| formula | space group | functional | cell volume per atom [A^3/atom] |
|---|---|---|---|
| trihafnium tetranitride | I4̄3d | HSE | 15.4 |